First-principles data

1. HfIrPd2 in P4/mmm, 193Ir Mössbauer spectrum: r²SCAN isomer shift against Ir metal (Ir) 0.38 mm/s